First-principles data

Calculations on B3 Ca4 Li1 N6 (space group Im-3m) with HSE06 yield a calculated band gap of 3.34 eV.